First-principles data

| compound | case | functional | net moment [μB per atom] |
|---|---|---|---|
| rhombohedral perovskite lanthanum chromium oxide | biaxially strained by +3% in the (101̄0) plane, cell otherwise fixed | PBEsol | 0.00 |